Q: What does revPBE0 give for kesterite copper zinc tin sulfide (biaxial ε∥ = -2.4%, (001) plane)?
A: The calculated bandgap energy is 2.04 eV.

Task: estimate the HSE06 hybrid DFT result for cubic perovskite AgF3Zn (lattice fixed to that of KZnF3).
Answer: calculated bandgap energy 3.89 eV